First-principles data

rev-vdW-DF2//r2SCAN+rVV10 run on bare amorphous InGaZnO4 surface, etch step *In + *OH + HCl(g) → *In-Cl + H2O(g) (HCl turning OH into H2O, with its Cl going to In; once the site has reacted with 1 HCl), in-plane supercell area: 1.16 nm2 (remark: not checked against measurements; one patch of a glass that a learned potential made; the reference surface relaxed to a lower form) finished: initial-state adsorption energy E_ads (negative values indicate binding) = -0.59 eV
transition-state theory on r2SCAN+rVV10 run on amorphous SiO2 film surface with an areal OH density of 4.1/nm², bis(cyclopentadienyl)dimethylhafnium adsorbed, 10 Pa gas pressure, 1.45 nm² cell (remark: not checked against measurements; one patch of a glass that a learned potential made; the slab has a lower form) finished: log10 of the equilibrium fractional coverage of the molecular (non-dissociated) precursor state at 250 °C, ignoring its reactions = -3.7
DD-r2SCAN run on diamond cubic Si (space group Fd-3m), substitutional germanium impurity, global-minimum configuration found for each charge state finished: Ω_rel at q = 0 = 2.1 Å^3, dE_f/dε for biaxial strain in the (001) plane, tension positive, q = 0 = -17 meV/%, strain coefficient of the formation energy for uniaxial stress along [110], tension positive, charge state q = 0 = -8 meV/%
r2SCAN run on TaSi2 (space group P6_222), tungsten on the silicon site (remark: not checked against measurements) finished: ΔEf relative to the most stable W site (Ta-rich limit set by E_f = 0 for a native defect) = 0.00 eV, ΔEf relative to the most stable W site (Si-rich limit set by E_f = 0 for a native defect) = 6.14 eV, relative formation energy of W (most stable site = 0) at chemical potentials midway between the two limits = 3.02 eV
r2SCAN run on regular C-C bond with added 2 H near the interface of SiO2 on the polar faces of 4H-SiC (model 4), 1.1 Å inside 4H-SiC from interface 1, SiO2/4H-SiC on the (0001) Si face (remark: one site in one model; one charge is only metastable; the passivant doesn't stay bonded at the defect; the defect moves or rebonds away from this site; the same calculation in HSE06 missed its lab check) finished: (+4/+3) charge transition level above the VBM of 4H-SiC = -0.05 eV, (+4/+2) charge transition level above the VBM of 4H-SiC = -1.29 eV, (+3/+2) charge transition level above the VBM of 4H-SiC = -2.53 eV
optB88-vdW//rev-vdW-DF2 run on the reaction Co(CH2CHCH2)* → Co* + CH2CHCH2* on Co/Si-terminated CoSi(100) precovered with 8.5 SiCl per nm², 1.17 nm² cell (remark: the same calculation in rev-vdW-DF2 missed its lab check on clean surfaces' barriers; the layer rearranges into a higher form than its reference, and a lower one may exist; the program warned about an electronic state; an adsorbed state may be short-lived; the search may have missed a lower arrangement of the layer; a lower path may have been missed; no saddle, and the path may rise further) finished: height of the proposed path's energy maximum above the individually adsorbed products = 0.25 eV
HSE06 run on monoclinic HfO2 (space group P21/c), interstitial O, charge +1, spin 1/2, about C1 symmetry, nucleus: Hf with 7 O at 2.05 to 2.26 Å, 3.22 Å from the atom with the most spin finished: local spin population from Voronoi analysis = -0.002 electrons, integrated d spin density inside the atomic PAW sphere = -0.002 electrons
ωB97M-V//ωB97X-D3(BJ) run on the gas-phase dissociation NbO(OH)3⁺ → NbO(OH)2 + OH⁺ (remark: not checked against measurements) finished: ΔE_diss(0 K) = 7.74 eV
r2SCAN+rVV10 run on rutile TiO2 with 4 Ti replaced by Ga and 4 by Ta in a supercell of 8 formula units, lowest-energy configuration found, relaxed to zero stress, space group P-421m (remark: not checked against measurements) finished: effective co-ordination number of tantalum = 5.9, largest deviation of Ta from its ideal lattice site = 0.10 Å, largest deviation of O from its ideal lattice site = 0.04 Å
transition-state theory on optB88-vdW//r2SCAN+rVV10 run on pristine Ru(0001), RuO4 adsorbed on a full inhibitor layer of benzaldehyde (bound by benzaldehyde → C7H5O* + ½ H2; 2.5 per nm²), less one molecule per cell,, 1.57 nm² periodic slab model (remark: not checked against measurements; the adsorbed precursor has a lower state, perhaps behind a barrier; with estimated vibrations) finished: Arrhenius activation energy of molecular desorption at 250 °C = 3.91 eV, 150 °C rate constant for desorption as the intact molecule, as log10(k/s⁻¹) = -28.9, 250 °C rate constant for desorption as the intact molecule, as log10(k/s⁻¹) = -20.0, 350 °C rate constant for desorption as the intact molecule, as log10(k/s⁻¹) = -13.9
harmonic transition-state theory on r2SCAN+rVV10//rev-vdW-DF2 run on SiHOH* → OH* + SiH* on Mo(321) (remark: the same calculation in rev-vdW-DF2 missed its lab check on barriers; further bonds break past the saddle) finished: log10 kf(200 °C) in s⁻¹ = 9.4, log10 kf(300 °C) in s⁻¹ = 9.9, log10 kf(400 °C) in s⁻¹ = 10.2, log10 of the reverse rate constant in s⁻¹ at 300 °C, per site at unit coverages = 2.6
transition-state theory on r2SCAN+rVV10 run on Si3N4 in non-crystalline form, reaction Si-N + HF → Si-F + H-N of one molecule with one Si-N bond, local geometry of one bond selected for a low transition state: length 1.66 Å, Si–N–Si angles involving it 113° and 121°, 4 N nearest neighbours at the attacked Si, 3 Si at the leaving N (remark: not checked against measurements; a learned potential made the glass; the attacked bond doesn't fully break; no tunnelling or back reaction) finished: common logarithm of the preexponential factor A in s⁻¹ (T = 25 °C, zero-point contribution included) = 13.6, log10(k/s⁻¹) at 400 °C, with the molecule already next to the bond = 10.6, log10 per-bond rate (s⁻¹, equilibrated with 1 bar of gas, 400 °C) = 8.1, common logarithm of the preexponential factor A in s⁻¹ (T = 400 °C, zero-point contribution included) = 12.9, log10(k/s⁻¹) at 900 °C, with the molecule already next to the bond = 11.4, log10 per-bond rate (s⁻¹, equilibrated with 1 bar of gas, 900 °C) = 7.1
r2SCAN on r2SCAN+rVV10 geometries run on bare Al(111) surface, surface Al atom (bonded to 9 Al, and to Ti of the adsorbate; level with the adsorbate-free surface's top heavy atom; one of 2 alike) beside intact adsorbed TiCl4, θ = 0.91 nm⁻² finished: ground-state q_Bader(Al) = -0.02 e, Bader charge of Al with the core hole (hole charge included) = -1.50 e
transition-state theory on ωB97M-V//r2SCAN+rVV10 run on amorphous Al2O3 with 7.2 OH per nm², reaction benzotriazole → C6H4N3* + H* (by N-H scission), 1.11 nm² cell, gas at 10 Pa (remark: r2SCAN+rVV10 missed its lab check on sticking probabilities; a higher saddle may lie on the way; includes a surface proton's move; one patch of a glass that a learned potential made; other bonds change too; the slab has a lower form; with estimated vibrations) finished: log10(k/s⁻¹) from the adsorbed state at 250 °C = 7.4
optB88-vdW//rev-vdW-DF2 run on Al/Co-terminated CoAl(110) with adsorbed AlH2F (remark: the same calculation in rev-vdW-DF2 missed its lab check on binding energies) finished: harmonic-oscillator adsorption free energy at 10 Pa, 200 °C = -2.07 eV, harmonic-oscillator adsorption free energy at 10 Pa, 300 °C = -1.83 eV, harmonic-oscillator adsorption free energy at 10 Pa, 400 °C = -1.60 eV
r2SCAN+rVV10 run on wurtzite-type Al0.67Sc0.33N with gallium substituted on 16.7% of the cation sites, Al24Sc16Ga8N48 SQS (one configuration), (0001) film strained biaxially by -2%, homogeneous +P to -P or reverse switching through the layered hexagonal structure (remark: this method missed its lab check; real films switch at far lower fields) finished: intrinsic switching field from the maximum slope of the energy path, forward = 32.1 MV/cm, intrinsic coercive field from the maximum slope of the switching path, backward = 32.3 MV/cm